{"compound": "amorphous In-Ga oxide (In:Ga = 2:1)", "system": "O atom (bonded to 2 In and 1 Ga at 1.83 to 2.23 Å), defect-free, quenched sample 7", "method": "r²SCAN with semicore states", "remark": "such values missed their lab check; a learned potential made the glass", "C_Q(¹⁷O) [MHz]": 5.32}
{"compound": "Br-covered Ru(10-10) at a coverage of 13.1 Br atoms/nm², starting from the clean surface", "system": "lateral cell area of 0.92 nm²", "method": "r²SCAN+rVV10", "remark": "a rebuilt layer, which a real surface needn't reach; from a provisional projection; r2SCAN+rVV10's magnetism here may be an artefact", "mean ICOHP in the starting surface of the ruthenium–ruthenium back bonds that remain intact, surface Ru subsequently bonded to 1 added Br [eV]": -1.55, "mean ICOHP per intact Ru–Ru back bond in the modified surface, surface Ru carrying 1 added Br [eV]": -1.56}
{"compound": "AlN(10-10) slab with each top Al terminated by a single OH and each top N by a single H", "system": "C atom (bonded to 3 H and Al; one of 2 alike) of intact adsorbed AlMe2Cl, adsorbed at a surface density of 1.08 × 10¹⁴ per cm²", "method": "r²SCAN+rVV10", "remark": "the surface is metastable, as it has a lower form", "length of the shortest carbon–hydrogen bond [angstrom]": 1.09, "longest C–H bond [angstrom]": 1.10, "C–Al bond length [angstrom]": 1.95, "height above the topmost non-hydrogen atom of the adsorbate-free surface [angstrom]": 2.8}
{"compound": "monoclinic HfO2", "space_group": "P21/c, No. 14", "system": "Ca replacing Hf, charge -1, spin 1/2, about C1 symmetry, nucleus: Hf with 7 O at 2.04 to 2.20 Å, 2.09 Å from the atom with the most spin", "method": "hybrid DFT (HSE06)", "remark": "this charge is never the stable one", "net unpaired spin inside the atomic Voronoi polyhedron [electrons]": -0.016, "site-projected net spin of s character (PAW sphere) [electrons]": -0.001, "local p-channel spin population (PAW-sphere projection) [electrons]": -0.001, "d-orbital spin population in the atom's PAW sphere [electrons]": -0.017}
{"compound": "amorphous-phase InGaZnO4", "system": "O atom (neighbours Ga at 1.87 Å (which has 5 O), In at 1.99 Å (5 O), In at 2.17 Å (6 O); 2.56 Å from the defect) at an O vacancy (charge +2; the missing O was bonded to 2 In and 2 Ga; nearest metals In at 2.2 Å, Ga at 2.3 Å, Ga at 2.4 Å, In at 2.7 Å and Ga at 3.3 Å)", "method": "DFT (r2SCAN)", "remark": "such values missed their lab check; a learned potential made the glass", "C_Q(¹⁷O) [MHz]": 5.19, "quadrupolar asymmetry": 0.85}
{"compound": "amorphous GaZnO_x (Ga/Zn = 1/1)", "system": "Ga atom (bonded to 4 O at 1.83 to 1.88 Å) (the highest in coupling of 3 such), quenched structure 6, no defects", "method": "r²SCAN with semicore states", "remark": "such values missed their lab check; a learned potential made the glass", "NQCC C_Q for Ga-71 [MHz]": 11.2}
{"compound": "amorphous InZnO_x (In/Zn = 5/1)", "system": "12 Zn atoms, quenched structure 5, no defects", "method": "LAK on r²SCAN geometries", "remark": "such values missed their lab check; a learned potential made the glass", "all-site mean magnitude of C_Q (eQV_zz/h) for ⁶⁷Zn [MHz]": 19.8, "mean absolute ⁶⁷Zn C_Q of the 9 ZnO4 sites [MHz]": 21.3, "mean absolute ⁶⁷Zn C_Q of the 3 ZnO5 sites [MHz]": 15.4}
{"compound": "As dangling bond backed by one each of Al, Ga and In, with an S atom added, near the interface of Al2O3 on As-terminated In0.5Ga0.5As(001)", "system": "in the In0.5Ga0.5As layer, 0.8 Å from its lower arsenic-terminated (001) boundary with Al2O3 (interface 2)", "method": "hybrid DFT (HSE06)", "remark": "one site in one model; the passivant also bonds to other atoms; this method missed its lab check", "isotropic 75As hyperfine splitting constant of the atom bearing the most spin density, in the 0 charge state [MHz]": 101.6}
{"compound": "(33-65) boundary between twin-related grains of WC-type TaN", "method": "r²SCAN + Landauer transport", "remark": "this method missed its lab check on pure metals' clean boundaries; a lower structure may exist; sensitive to the cell, as the crystal has few channels", "specific resistance of the spin-up channel [fΩ m²]": 166, "spin-down specific resistance [fΩ m²]": 138}
{"compound": "Mo3Al", "space_group": "Pm-3n, No. 223", "system": "freestanding 0.61 nm (110) film, atomic layers: 7, termination: Mo on Al (both faces), unrelaxed first interlayer spacing: 0.87 Å, temperature: 300 K, current direction: [001]", "method": "PBEsol + non-self-consistent spin-orbit coupling on rescaled r²SCAN geometries", "remark": "not checked against measurements; functionals differ widely on its moments", "ballistic electrical conductance per unit transverse length [G₀/nm]": 8.04, "ballistic conductance per unit cross-sectional area [×10¹⁵ S/m²]": 1.02, "per-area ballistic conductance ratio (G/A)/(G/A)_bulk": 1.85, "σ/σ_bulk (same constant τ)": 1.25}
{"compound": "HfZrO4", "space_group": "Pc, No. 7", "system": "Sr–Ta defect pair (Sr_Hf–Ta_Hf), atomically ordered alloy, global-minimum geometry for each charge state q", "method": "hybrid DFT (HSE06)", "remark": "the spin is unsure; the pair may not be bound; not checked against measurements", "relaxation volume in charge state -3 with the Fermi level at the valence band maximum [Å³]": 15.7, "relaxation volume in charge state -3 with the Fermi level at the conduction band minimum [Å³]": 10.5, "slope of defect formation energy vs. (001) biaxial tensile strain, charge state -3, Fermi level at VBM [meV/%]": -194, "slope of defect formation energy vs. tensile strain, uniaxial stress along [100], charge -3, Fermi level at the valence band edge [meV/%]": -14}
{"compound": "diamond-cubic Ge", "space_group": "Fd-3m", "system": "vacancy of Ge next to interstitial F, in its lowest form at each charge", "method": "hybrid DFT (HSE06)", "change in charged-state formation energy at E_F = VBM, q = +1, hydrostatic ΔV/V = -1.5% [meV]": -22, "change in charged-state formation energy at E_F = VBM, q = +1, hydrostatic ΔV/V = +1.5% [meV]": 4, "change in defect formation energy at -1% strain under uniaxial stress along [110] for charge state +1, most favorable orientation, Fermi level at the VBM [meV]": -48, "change in defect formation energy at +1% strain under uniaxial stress along [110] for charge state +1, most favorable orientation, Fermi level at the VBM [meV]": -7}
{"compound": "hydroxylated (010) face of beta-Ga2O3 bearing 5.8 terminal and 5.8 bridging OH groups per square nanometer", "system": "surface Ga atom (bonded to 4 O, and to F of the adsorbate; 1.8 Å below the adsorbate-free surface's top heavy atom) beside intact adsorbed MoF6, adsorbed at a surface density of 0.73 × 10¹⁴ per cm²", "method": "PBEsol ΔSCF on r²SCAN+rVV10 geometries", "remark": "its lab check passed, but had no case like this; its calibration, in a metal, may not carry over; at best metastable, as a reacted form is lower; a bond of the surface opens", "Ga 2p3/2 core ionization energy (relative to the vacuum level of the surface with no adsorbate, calibrated using one experimental peak) [eV]": 1122.66}
{"compound": "α-quartz SiO2 (0001), 9.7 F/nm²", "system": "etch step (*O)SiF3 + Cl(g) → *O• + SiClF3(g) (Cl• breaking the last Si-O back bond, from the Si side; once the site has reacted with 1 HF), lateral cell area of 1.44 nm²", "method": "r²SCAN+rVV10", "remark": "without the halogen atom's spin-orbit coupling", "zero-point vibrational energy correction to the TS energy, with separated reactants as the zero of energy [eV]": -0.04, "zero-point vibrational energy correction to the adsorption energy before reaction [eV]": 0.01, "ZPE correction to the reaction energy (separated reactants → separated products) [eV]": -0.04}
{"compound": "AlI3(ads) → AlI2(ads) + I(ads) on Al/Cu-terminated η2-CuAl(001) in the b < c < a axis setting", "method": "rev-vdW-DF2", "d(Al–I) at the transition state for the bond being cleaved [angstrom]": 3.65, "imaginary frequency of the transition state (magnitude, rigid slab) [1/cm]": 14, "q_Bader(ads) at the TS [e]": -0.97, "zero-point vibrational energy correction to the forward reaction barrier [eV]": -0.02}
{"compound": "diamond (C)", "system": "Nb on a lattice site, charge 0, spin 1/2, about D2d symmetry, nucleus: C with 4 C at 1.52 to 1.55 Å, 3.95 Å from the atom with the most spin, mean of 8 alike", "method": "PBEsol on HSE06 geometries", "A_iso(¹³C) [MHz]": 1.99, "dipolar part of the ¹³C hyperfine interaction, (A∥ − A_iso)/2 [MHz]": 0.55, "net unpaired spin inside the atomic Voronoi polyhedron [electrons]": 0.003}
{"compound": "one Pb atom on suspended single-layer 1H-WSe2 with two adjacent Se2 double vacancies, each an empty column", "method": "RPBE on r²SCAN+rVV10 geometries", "remark": "not checked against measurements; leaving the opening costs more", "permeation barrier across the sheet, referenced to the landing site [eV]": 2.65}
{"compound": "clean monoclinic WO3(001) surface", "system": "etch step CHF3(g) → CHF2 (on 1 O) + F (on 1 W) (CHF3 breaking its C-F bond), lateral cell area of 1.08 nm²", "method": "r²SCAN+rVV10", "remark": "not checked against measurements", "adsorption energy of the reactant in the initial state, negative when bound [eV]": -0.55, "reaction energy from the separated reactants to the product [eV]": -0.52, "reaction energy of the same dissociation from separated reactants to the lowest-energy product found (bonding may differ from the equation) [eV]": -0.75}
{"compound": "second transition state in the aqueous cleavage of the Si-O bond of Si(OH)2-O in the ring Si(OH)2O(SiH2O)4 (a cluster model of SiO2) by H2PO4⁻", "system": "3 further explicit waters, etchant at 1 mol/L, associative path; at this point: Si-O breaks and H transfer", "method": "B3LYP-D4/C-PCM", "Si–O(leaving group) distance [angstrom]": 1.953, "imag. freq. (abs. value) [1/cm]": 707}
{"compound": "gaseous AsH(NEtMe)2⁻", "system": "doublet, anion of: bis(ethylmethylamino)arsine", "method": "ωB97X-D3(BJ)", "remark": "the ion is at best metastable", "As partial atomic charge (Hirshfeld) [e]": -0.04, "partial charge (Hirshfeld) of the lone H on central As [e]": -0.06, "Hirshfeld charge on each ethylmethylamido ligand [e]": -0.45, "spin population (Hirshfeld) of the arsenic atom": 0.57, "Hirshfeld spin on the terminal H bound directly to the central As": 0.01, "Hirshfeld spin population on each ethylmethylamido ligand": 0.21}
{"compound": "chlorine-passivated Si0.5Ge0.5(100)-2×1 surface (one Cl on each dimer atom)", "system": "N atom (in C8H24HfN4; bonded to 2 C and Hf; one of 3 alike) of reacted Hf(NMe2)4 (turned into C8H24ClHfN4 (with Cl from the slab, on Si)), adsorbed at a surface density of 0.82 × 10¹⁴ per cm²", "method": "r²SCAN on r²SCAN+rVV10 geometries", "remark": "one random arrangement of the alloy; other products may be lower", "N Bader charge (ground state) [e]": -1.28, "Q_Bader of N (final state, incl. core-hole charge) [e]": -1.21, "core-hole-induced increase in the adsorbate's Bader electron count (overestimates CT)": 0.15, "full span of initial-state N 1s XPS shifts within the set of like atoms (highest − lowest) [eV]": 0.28}
{"compound": "α-Al2O3", "space_group": "R-3c", "system": "La on Al's site next to a vacancy of O, net spin 0 μB at charge +2 and 1 μB at charge +1, in a metastable form at charge +1", "method": "HISS", "remark": "such values missed their lab check", "vertical emission energy for radiative electron capture at charge state +2 [eV]": 2.91, "vertical optical ionization energy, electron to the conduction band, initial charge state +1 [eV]": 5.97, "vertical optical emission energy, defect to valence band, charge +1 before capture [eV]": 3.48, "vertical photoionisation energy for hole release from charge state +2 [eV]": 6.53}
{"compound": "SiBrI2 adsorbed on Mo/Si-terminated tetragonal MoSi2(110)", "method": "optB88-vdW//rev-vdW-DF2", "remark": "the same calculation in rev-vdW-DF2 missed its lab check; some starts fell apart, so it may be short-lived", "formation energy referenced to gas-phase HBr, SiH4, HI and H2 [eV]": -4.97}
{"compound": "Zn substituting for Cu at the (211) twin boundary in θ-CuAl2", "system": "2.71 solute atoms per nm²", "method": "PBEsol + Landauer transport", "remark": "the same calculation in r2SCAN missed its lab check on pure metals' clean boundaries; may include another fault beside the boundary; may not be converged", "solute contribution to the specific grain boundary resistance [fΩ m²]": 0.022, "specific resistance [fΩ m²]": 0.889, "mean electron reflectance [%]": 46.7, "Landauer conductance per unit area [×10¹⁵ S/m²]": 0.5258}
{"compound": "amorphous phase of In-Ga-Zn-O with 3:1:1 cation stoichiometry", "system": "In atom (with a share of the trapped electrons; neighbours O at 2.09, 2.10 and 2.11 Å; nearest metal In at 2.74 Å; 2.12 Å from the defect) at an O vacancy (charge 0; the missing O was bonded to 3 In and 1 Zn; nearest metals In at 1.8 Å, In at 2.1 Å, Zn at 2.4 Å, In at 2.4 Å and Ga at 2.9 Å)", "method": "r²SCAN ΔSCF", "remark": "not checked against measurements; a learned potential made the glass", "In 3d binding energy relative to the average for indium in the defect-free film [eV]": 0.01}
{"compound": "Ta substituting for Si at the (131) twin boundary in C54 TiSi2", "system": "most stable site, one solute atom per 0.73 nm², with a the shortest axis and c the longest", "method": "DFT (r2SCAN)", "closest Ta-Si separation at the solute atom [angstrom]": 2.49, "closest Ta-Ti separation at the solute atom [angstrom]": 2.77, "Bader charge of the Ta solute [e]": 0.62, "tantalum solute atomic volume from Voronoi analysis [Å³]": 15.3}
{"compound": "transition state for the gas-phase protolysis reaction WOCl3I + HI → WOCl2I2 + HCl", "system": "singlet pathway", "method": "ωB97X-D3(BJ)", "length of the breaking W–Cl bond [angstrom]": 2.55, "W-Cl Mayer bond order (breaking bond)": 0.68, "length of the breaking H–I bond [angstrom]": 1.71, "H-I Mayer bond order (breaking bond)": 0.73, "bond-forming W···I distance [angstrom]": 2.93, "BO_Mayer(W–I) of the forming bond": 0.50}
{"compound": "ferroelectric LiTaO3", "space_group": "R3c", "system": "Fe on Ta's site", "method": "DFT (r2SCAN)", "nearest-neighbour distance d_NN of Fe (neighbour: O), charge +5 [angstrom]": 1.66, "off-center displacement of Fe (charge state +5) [angstrom]": 0.38, "nearest-neighbour distance d_NN of Fe (neighbour: O), charge +4 [angstrom]": 1.68, "off-center displacement of Fe (charge state +4) [angstrom]": 0.33, "nearest-neighbour distance d_NN of Fe (neighbour: O), charge +2 [angstrom]": 1.82, "off-center displacement of Fe (charge state +2) [angstrom]": 0.23}
{"compound": "HCOOH adsorbed at the hydroxylated (111) facet of bixbyite-structured In2O3 bearing 3.4 bridging OH groups per nm²", "system": "coverage 0.56 per nm², reacted: split into CHO2 (on In) and H (on O), 1 O-H bond opened", "method": "r²SCAN+rVV10", "remark": "not checked against measurements; other products may be lower", "reactive adsorption energy from the gas (negative if exothermic) [eV]": -1.75}
{"compound": "B_Si associated with H near the interface between SiO2 and Si(001), model 2", "system": "within non-crystalline SiO2, 0.6 Å from interface no. 1", "method": "HISS", "remark": "one site in one model; not checked against measurements", "passivation reaction energy ΔE_r (products minus reactants, H2 molecules as the atom reservoir, E_F at mid-gap of Si) [eV]": -0.87}
{"compound": "single oxygen vacancy flanked by 2 N that substitute for 2 O, near the interface of amorphous HfO2 on amorphous SiO2", "system": "within non-crystalline HfO2, 0.3 Å from interface no. 1", "method": "hybrid DFT (HSE06)", "remark": "one site in one model; involves a charge at which two N have bonded as N2 or its anion; the defect moves or rebonds away from this site; includes a wider rearrangement of the stack; an unsure charge correction; this method missed its lab check", "thermodynamic transition level ε(+4/0) relative to the valence band maximum of amorphous HfO2 [eV]": 2.19}
{"compound": "amorphous InZnO_x (In/Zn = 1/1)", "system": "O atom (bonded to 2 In and 2 Zn; 1.94 Å from the defect) at interstitial H (charge +1; as a hydroxyl; nearest metals Zn at 2.5 Å, Zn at 2.5 Å, Zn at 2.5 Å, In at 2.7 Å and In at 2.8 Å)", "method": "HSE06 on r²SCAN geometries", "remark": "such values missed their lab check; a learned potential made the glass; includes a lasting rearrangement of the glass", "C_Q(¹⁷O) [MHz]": 1.52}